DFT results

| formula | case | method | result |
|---|---|---|---|
| HF on α-quartz SiO2(0001) with 9.7 geminal silanols per nm² | coverage 0.70 per nm², intact | r2SCAN+rVV10 | shortest H-bond distance r(H···O), adsorbate F-H donor 1.51 Å; largest change in d(F–H) from the free to the adsorbed molecule 0.052 Å |
| pyrrole adsorbed on hydroxylated α-Al2O3(0001), with 15.3 bridging OH per nm² | coverage 0.73 per nm², intact | r2SCAN+rVV10 | shortest H-bond distance r(H···O), adsorbate N-H donor 1.79 Å; largest change in d(N–H) from the free to the adsorbed molecule 0.024 Å |